DFT results

* SnHfSi₂O₈ (Cmmm), using the SnGeSi₂O₈ cell parameters: DFT-r2SCAN mean distance to the nearest neighbour 1.783 Å, mean distance from the Hf site to its 6 nearest neighbours 1.998 Å